DFT results

TlCu3SeS (C2/m) by PET-OMat-S (machine-learned potential) (remark: doubtful: the cell and its end members may not have kept one structure) → excess enthalpy over a mechanical mixture of C2/m TlCu3Se2 and C2/m TlCu3S2 4.498 meV atom⁻¹